First-principles data

Task: estimate the HSE06 result for O on N's site with added H near the interface of pseudomorphic Al0.25Ga0.75N on GaN(0001) (3.4 Å into the Al0.25Ga0.75N from interface 1, the Ga face, (0001), of GaN against Al0.25Ga0.75N) (remark: one site in one model; not checked against measurements).
Answer: binding energy (positive if bound) relative to interstitial H 5.0 Å into the Al0.25Ga0.75N (Fermi level at the CBM of GaN) 0.59 eV